Calculated properties

LAK on r2SCAN geometries predicts that an In atom (bonded to 4 O; to 5 O without the defect; 2.37 Å from the defect) at an O vacancy holding one H (charge +1; as H on metal; the missing O was bonded to 2 In and 1 Ga; nearest metals Ga at 1.7 Å, In at 2.0 Å, In at 2.4 Å, Ga at 3.3 Å and Zn at 3.8 Å) in amorphous InGaZnO4 with a low mass density of 4.75 g cm⁻³ (remark: such values missed their lab check, which had only other elements; a learned potential made the glass) has a ¹¹⁵In quadrupolar coupling constant C_Q of -407 MHz.
optB88-vdW//r2SCAN+rVV10 gives tricarbonyl(cycloheptatriene)molybdenum adsorbed on a full inhibitor layer of (dimethylamino)trimethylsilane (bound by SiMe3(NMe2) + H* → SiC3H9* + C2H7N; 2.8 per nm²) on a-SiO2 with a surface OH coverage of 4.1 per nm² (1.45 nm² periodic slab model) (remark: not checked against measurements; one patch of a glass that a learned potential made; the slab has a lower form) an energy change on adsorption of the intact molecule (negative if bound) of -0.83 eV.
rev-vdW-DF2 gives adsorbed CH3N(CH)CH on Mo(110) (remark: this method missed its lab check) a ΔEf (vs. CH4(g), NH3(g), H2(g)) of 2.27 eV.
HSE06 on r2SCAN+rVV10 geometries gives a freestanding (110)-oriented cubic Fm-3m HfO2 thin film with a thickness of 5 cation layers (adsorbates: none, symmetry: constrained) (remark: not checked against measurements; keeps its phase only while its symmetry is held; the k-mesh can miss a band edge) a mean ionization potential (IP) of the top and bottom surfaces of 5.57 eV, an electron affinity averaged over both surfaces of 1.36 eV and a calculated electronic band gap (counting any surface states) of 4.21 eV.
transition-state theory on r2SCAN+rVV10 predicts that methoxytrimethylsilane adsorbed on clean ruthenium (0001) surface (supercell area 1.01 nm², p_gas = 10 Pa) has a lg θeq for molecular adsorption at 250 °C, with no reactions considered of -4.1.
transition-state theory on HSE06-D3(BJ)//r2SCAN+rVV10 with a ωB97M-V cluster correction gives the reaction SiH2Cl2(g) → SiH2Cl* + Cl* (dissociative adsorption) at two bonded surface atoms (bare Si and bare Si) on otherwise H-covered Si(110) (1.25 nm² cell) (remark: r2SCAN+rVV10 missed its lab check on barriers) a common logarithm of the barrier-crossing frequency per free site, in s⁻¹, from the gas at 1 Torr and 400 °C of 3.3, a common logarithm of the barrier-crossing frequency per free site, in s⁻¹, from the gas at 1 Torr and 600 °C of 2.8, a common logarithm of the barrier-crossing frequency per free site, in s⁻¹, from the gas at 1 Torr and 800 °C of 2.6, a common logarithm of the barrier-crossing frequency per free site, in s⁻¹, from the gas at 1 Torr and 1000 °C of 2.4, a log₁₀ of the first-order rate constant for reaction from the adsorbed state, in s⁻¹, at 400 °C of 11.0 and a log₁₀ of the first-order rate constant for reaction from the adsorbed state, in s⁻¹, at 600 °C of 11.2.
HSE06 on r2SCAN geometries gives an H atom (of a hydroxyl; nearest O at 0.973 and 2.25 Å; its O has Ga at 1.91 Å (which has 5 O), In at 2.32 Å (6 O)) at interstitial H (charge +1; as a hydroxyl; nearest metals Ga at 2.4 Å, In at 2.7 Å, Ga at 2.8 Å, Ga at 3.0 Å and In at 3.2 Å) in amorphous InGaO_x (In/Ga = 2/1) (remark: such values missed their lab check, which had only other elements; a learned potential made the glass) a ²H quadrupole coupling constant C_Q of 0.276 MHz and an EFG tensor asymmetry of 0.09.
DD-PBE0 predicts that substitutional F at the O site in a-InGaZnO with In:Ga:Zn = 2:1:1 (site average) (remark: a learned potential made the glass; not checked against measurements) has a reaction energy for filling the oxygen vacancy with ½F2 (charge state 0 → +1, Fermi level at the CBM, negative if favorable) of -4.09 eV and a reaction energy for filling the oxygen vacancy with ½F2 (charge state +2 → +1, Fermi level at the CBM, negative if favorable) of -4.90 eV.
r2SCAN ΔSCF predicts that an O atom (neighbours Ga at 1.87 Å (which has 4 O), Ga at 1.89 Å (5 O), Ga at 1.89 Å (4 O); 3.48 Å from the defect) at an O vacancy holding two H (charge 0; as two H on metals; the missing O was bonded to 3 Ga; nearest metals Ga at 1.6 Å, Ga at 1.8 Å, Ga at 2.7 Å, Ga at 2.8 Å and Ga at 3.4 Å) in Ga2O3 (amorphous) (remark: not checked against measurements; a learned potential made the glass) has a ΔBE(O 1s) relative to the O mean in the defect-free film of 0.95 eV.
PBEsol on HSE06 geometries gives a Mg-site vacancy in magnesium monoxide (charge +2, spin 2, about D4h symmetry, nucleus: Mg with 6 O at 2.07 to 2.14 Å, 2.14 Å from the atom with the most spin, mean of 8 alike) (remark: HSE06, which gave the structure, may spread the hole too far; not a gapped ground state in this method; the isotropic part lacks core polarization) an A_iso(²⁵Mg) of 0.75 MHz and a ²⁵Mg axial hyperfine parameter b (A∥ = a + 2b) of -0.03 MHz.
r²SCAN predicts that an O atom (of a hydroxyl; neighbours Ga at 1.91 Å (which has 5 O), Zn at 2.38 Å (5 O), In at 2.44 Å (4 O); H at 0.988 Å; 0.99 Å from the defect) at interstitial H (charge -1; as a hydroxyl; nearest metals Ga at 2.4 Å, Ga at 2.5 Å, Zn at 2.6 Å, Zn at 2.7 Å and In at 2.8 Å) in amorphous InGaZnO_x (In/Ga/Zn molar ratio 1/3/2) (remark: such values missed their lab check; a learned potential made the glass; metals trap two of the electrons, and in HSE06 such forms are almost never as stable as charge +1; the sign means little, as η is near 1) has a nuclear quadrupole coupling constant C_Q of ¹⁷O of -4.52 MHz and an EFG tensor asymmetry of 0.99.
rev-vdW-DF2 gives subsurface interstitial H under the Si-terminated C54-TiSi2(111) surface (axes a < b < c, the most weakly bound atom of an adsorbed layer of 10.3 H atoms/nm² (7 per cell), with the others left on the surface, most stable site up to 2.15 Å deep) (remark: the clean surface is partly reconstructed; the layer reconstructs the surface, and other reconstructions may be lower) a maximum host-atom displacement induced by all H atoms in the cell of 1.15 Å and a host-lattice strain energy per cell due to all H atoms of 1.45 eV.
scalar-relativistic PBE0 predicts that an isolated pair of neutral I and Re atoms (lowest electronic state found, relative to the separate atoms) (remark: not checked against measurements; lacks spin-orbit coupling, which matters here) has an E_int at R = 1.2 Å of 135.1 eV, an E_int at R = 1.3 Å of 89.97 eV, an E_int at R = 1.4 Å of 59.23 eV, an E_int at R = 1.5 Å of 38.78 eV, an E_int at R = 1.6 Å of 24.96 eV and an E_int at R = 1.8 Å of 8.880 eV.
PBE0-D3(BJ)//ωB97X-D3(BJ) predicts that the gas-phase dissociative ionization e⁻ + EtC≡CEt → CH3CH2CCCH2CH2⁺ (rearranged) + H + 2 e⁻ (parent molecule: 3-hexyne) has a thermochemical threshold Eth(0 K) of 10.63 eV.
HSE06-D3(BJ)//r2SCAN+rVV10 predicts that the reaction Si2H6(g) + Cl* → SiH3* + SiH3Cl(g) (exchange with a surface group; the two bonds swap partners) at a surface Ge atom next to Si on Cl-covered Si(001)-2×1 (2.36 nm² cell) (remark: not checked against measurements; includes a rearrangement after desorption) has an overall reaction barrier, maximum energy rise from any state to a subsequent state, including product desorption of 2.12 eV.
rev-vdW-DF2 gives the reaction Al(CH3)2ClI* + ScI2* → Al(CH3)ClI* + Sc(CH3)I2* on Al/Sc-terminated Al3Sc(111) (remark: this method puts whole depositions too far uphill) a reaction energy with each species adsorbed separately of -0.58 eV.
HSE06 on r2SCAN geometries gives an In atom (neighbours O at 2.05, 2.07, 2.14 and 2.53 Å; nearest metal Ga at 2.83 Å; 1.96 Å from the defect) with the most spin in its sphere at an O vacancy (charge +1; the missing O was bonded to 2 In and 1 Ga; nearest metals Ga at 1.6 Å, In at 2.0 Å, Zn at 3.2 Å, Zn at 3.3 Å and In at 3.3 Å) in amorphous In-Ga-Zn oxide (In:Ga:Zn = 5:1:6) (remark: a learned potential made the glass; this form is never the stable one in HSE06) a s-like net spin within the atom's PAW radius of 0.061 electrons, a p spin population ρp inside the atom's PAW sphere of 0.084 electrons and a d-projected spin population within the atomic PAW sphere of 0.012 electrons.
rev-vdW-DF2 gives the band of the scissor of NH2 bonded to Si (2 modes per cell) at the reacting site before the step N-H* + SiMe2(NMe2)2 → N-SiMe(NMe2)2* + CH4 on NH2/NH-terminated β-Si3N4(0001) (6.0 NH2 nm⁻², 6.0 NH nm⁻²) (slab model with a cell area of 1.5 nm²) (remark: such values missed their lab check in r2SCAN+rVV10) an intensity-weighted band center in the harmonic approximation of 1480 cm⁻¹.
harmonic transition-state theory on optB88-vdW//rev-vdW-DF2 gives the surface reaction Ni(CO)2(a) → Ni(CO)(a) + CO(a) on NiSi(010) terminated by both Ni and Si atoms (cell with b < a < c) (remark: the same calculation in rev-vdW-DF2 missed its lab check on barriers) a decadic logarithm of the forward rate coefficient in s⁻¹ at 200 °C of 12.2, a decadic logarithm of the forward rate coefficient in s⁻¹ at 300 °C of 12.3, a decadic logarithm of the forward rate coefficient in s⁻¹ at 400 °C of 12.3 and a 300 °C reverse rate constant per site at unit coverages, log10(k/s⁻¹) of 9.6.
RPBE//r2SCAN+rVV10 predicts that an inhibitor layer of phenol (bound by phenol → C6H5O* + ½ H2) on bare Cu(111) (1.48 nm² cell) (remark: r2SCAN+rVV10 missed its lab check on layers' densities and losses) has a reaction energy per newly adsorbed molecule as the surface density rises from 0 to 0.7 molecules/nm² of 1.32 eV, a reaction energy per newly adsorbed molecule as the surface density rises from 0.7 to 1.3 molecules/nm² of 1.41 eV, a reaction energy per newly adsorbed molecule as the surface density rises from 1.3 to 2 molecules/nm² of 1.35 eV, a reaction energy per newly adsorbed molecule as the surface density rises from 2 to 2.7 molecules/nm² of 0.80 eV, a reaction energy per newly adsorbed molecule as the surface density rises from 2.7 to 3.4 molecules/nm² of -0.42 eV and a reaction energy per newly adsorbed molecule as the surface density rises from 3.4 to 4 molecules/nm² of 1.90 eV.
PBE0-D3(BJ)//ωB97X-D3(BJ) predicts that gaseous RhMe2 (name: dimethylrhodium) (remark: not checked against measurements) has an IP_vert of 7.98 eV, a vertical electron affinity of 0.72 eV, an adiabatic electron affinity EA_ad of 0.82 eV and an anion vertical detachment energy of 0.78 eV.
RPBE on r2SCAN+rVV10 geometries gives a wurtzite-phase AlN(0001) layer between two aluminum (001) contacts held at the same potential (monodomain ferroelectric 8 cation layers thick, fcc Al constrained to its in-plane lattice, abrupt interfaces) (remark: the same calculation in r2SCAN+rVV10 missed its lab check; an electrode reconstructed; includes any change in the interface's bonding) a ΔΦB for electrons (P away from electrode − P toward electrode) of -0.03 eV.
HSE06 (partly with r2SCAN force constants) + T-matrix and Boltzmann transport predicts that As on C's site in 3C-SiC [F-43m] (charge +1, no free-carrier scattering, 1e20 defects/cm³) (remark: the same calculation in r2SCAN missed its lab check on dopants that give free carriers; the defect's scattering is probably a little low; may not be converged in the phonon mesh) has a relative decrease in lattice thermal conductivity κL at 300 K of 58 % and a 1/κ_defective − 1/κ_pristine at 300 K of 2.5 m K/kW.
transition-state theory on r2SCAN+rVV10 predicts that one O2 molecule on a freestanding h-BN monolayer with one hydrogen-passivated nanopore (a six-atom hexagon removed, 6 rim atoms, one H per rim atom) (remark: not checked against measurements; the molecule can also react with the sheet; rough, by a factor of ten or more; no tunnelling) has a common logarithm of the passage rate in s⁻¹ through one opening from gas at 1 bar and 25 °C of -12.9, a base-10 logarithm of the per-pore translocation prefactor in s⁻¹ from the gas phase at 1 bar and 25 °C of 4.5, a common logarithm of the passage rate in s⁻¹ through one opening from gas at 1 bar and 400 °C of -2.7 and a base-10 logarithm of the per-pore translocation prefactor in s⁻¹ from the gas phase at 1 bar and 400 °C of 5.0.